First-principles data

Formula  Case  Theory  Remark  Vertical ionization potential [eV]  Adiabatic ionization energy [eV]
gaseous CoCp(CO)(NCMe)  name: (acetonitrile)(carbonyl)(cyclopentadienyl)cobalt  r²SCAN-D4//ωB97X-D3(BJ)  not checked against measurements; the double hybrid and the other functionals disagree; a ground state's spin is unsure  5.97  5.92